Calculated properties

Formula & Symmetry & Theory & Remark & Result \\
\hline
Ga$_{2}$Pt$_{7}$Ca$_{3}$ & R$\bar{3}$m & r²SCAN & - & CIELAB lightness 83; CIELAB a* -2; CIELAB b* 4; CIELAB chroma C* 4 \\
Sn$_{2}$In$_{3}$CoSc$_{3}$ & P$\bar{6}$2m & r²SCAN & - & N(E$_{F}$) 0.34 per eV per atom \\
Ca2FePt4Ge3 & P-4m2 & r²SCAN & - & volume per atom 18.4 Å^3/atom \\
ZnZr$_{4}$C$_{3}$ & P6$_{3}$/mmc & r²SCAN & - & N(E$_{F}$) 0.32 per eV per atom \\
Ag6TeO6 & R-3 & r²SCAN & - & ab-plane hole mass 1.6 m_0; hole effective mass along c 2.5 m_0 \\
C$_{10}$H$_{14}$N$_{3}$O$_{8}$P & P$\bar{1}$ & HSE & - & theoretical lowest direct bandgap 3.02 eV; bandgap calculated with spin–orbit coupling (SOC) 3.02 eV \\
CaSrN & C2/m & r2SCAN+rVV10 & - & single-crystal elastic constant C44 30.0 GPa; single-crystal elastic constant C55 8.3 GPa; single-crystal elastic constant C66 4.9 GPa; single-crystal elastic constant C15 8.6 GPa; single-crystal elastic constant C25 -3.5 GPa; single-crystal elastic constant C35 -16.7 GPa \\
Al$_{3}$Ru$_{4}$W & I4/mmm & r²SCAN & metallic, and in good metals electrons carry most of the heat & bulk/shear modulus ratio 1.83; speed of longitudinal sound waves 6.54 km s⁻¹; transverse elastic wave velocity v$_{t}$ 3.68 km s⁻¹; average sound velocity 4.09 km s⁻¹; Debye temperature 509 K; minimum lattice thermal conductivity κ$_{min}$ 1.4 W/mK \\
Al$_{12}$TaMg$_{16}$ & I$\bar{4}$3m & r²SCAN & - & nearest-neighbour Al–Al distance 2.61 Å; Mg–Al nearest-neighbor distance 2.89 Å; nearest-neighbour Mg–Mg distance 3.02 Å; Mg–Ta nearest-neighbor distance 3.08 Å \\
TcNpBaO$_{6}$ & P312 & r²SCAN & - & convex hull distance ΔE$_{hull}$ 53 meV per atom; E$_{coh}$ 5.99 eV per atom; theoretical density 6.37 g/cm^3; E$_{form}$ (SOC) -2.723 eV per atom \\
TiMg$_{5}$ & Pmma & r²SCAN & - & Mg–Ti nearest-neighbor distance 2.94 Å; nearest-neighbour Mg–Mg distance 2.98 Å \\
InSrGe & P6$_{3}$/mmc & r²SCAN & - & spectral reflectance R(λ) at 450 nm 47 %; spectral reflectance R(λ) at 550 nm 48 %; spectral reflectance R(λ) at 633 nm 50 %; spectral reflectance R(λ) at 650 nm 50 % \\
C$_{6}$H$_{24}$F$_{6}$N$_{2}$O$_{2}$Sn & C2/m & r2SCAN+rVV10 & - & average partial charge on nitrogen by Bader partitioning -1.11 e; average partial charge on hydrogen by Bader partitioning 0.21 e; average partial charge on tin by Bader partitioning 2.82 e; average partial charge on carbon by Bader partitioning 0.24 e; average partial charge on oxygen by Bader partitioning -1.25 e; average partial charge on fluorine by Bader partitioning -0.77 e \\
Zr2ON2 & P1 & r2SCAN + spin-orbit coupling & - & valence-band spin splitting 5 meV; conduction-band spin splitting 0.00 meV \\
RhH$_{2}$F$_{6}$ & C2/c & HSE & - & largest magnitude of the magnetisation integrated over one Rh-centred atomic sphere 0.54 μB; largest magnitude of the magnetisation integrated over one F-centred atomic sphere 0.12 μB \\
CuNbSi$_{2}$ & P4/nmm & r²SCAN & - & average partial charge on niobium by Bader partitioning 0.96 e; average partial charge on copper by Bader partitioning -0.21 e; average partial charge on silicon by Bader partitioning -0.37 e \\
TlNpS2F & P21/m & r2SCAN+rVV10 & - & width of the fully spin-polarized energy window below the VBM 0.46 eV; spin splitting between the conduction band edges 0.80 eV \\
BaCa2Pd9 & R-3m & r²SCAN & - & real permittivity ε′ at 633 nm -3.5; imaginary permittivity ε″ at 633 nm 22 \\
Nb$_{2}$RbPS$_{10}$ & Pc & r²SCAN & - & per-atom electron population of the occupied Rb(4p) states 6.0; Rb 4p-band center vs. VBM (occupied states) -11.10 eV; per-atom electron population of the occupied Nb(4d) states 4.0; per-atom electron population of the occupied P(3p) states 2.8; per-atom electron population of the occupied S(3p) states 4.4; S 3p-band center vs. VBM (occupied states) -3.55 eV \\
KGe$_{2}$Cl$_{6}$ & C2/m & r2SCAN+rVV10 & - & absolute value of the nuclear quadrupole coupling constant of germanium 28.9 MHz; frequency of the uppermost Ge NQR line 4.74 MHz \\
SrCeAs$_{2}$O$_{8}$ & I$\bar{4}$ & r2SCAN shifted to the HSE06 gap & - & n(E ⊥ c) at 589 nm 2.22; n$_{c}$(589 nm) 2.23 \\
CuAgPO$_{4}$ & I$\bar{4}$ & r2SCAN+U & - & T$_{N}$ 3.2 K; mean-field ordering temperature 4.9 K; Weiss constant θ -0.81 K; spin wave (SW) bandwidth W$_{SW}$ 3.0 meV; maximum spin-wave velocity 1.7 km s⁻¹ \\
GaMo & P4/nmm & r²SCAN & - & nearest-neighbour Mo–Mo distance 2.67 Å; nearest-neighbour Ga–Ga distance 2.69 Å \\
InSr$_{2}$TeO$_{6}$ & P2$_{1}$/c & r²SCAN & - & volume-specific absorption cross-section σ$_{abs}$/V of a small sphere in H₂O (400–700 nm) 8.0 μm²/μm³; volume-specific absorption cross-section σ$_{abs}$/V of a small sphere in H₂O (700–1350 nm) 13 μm²/μm³ \\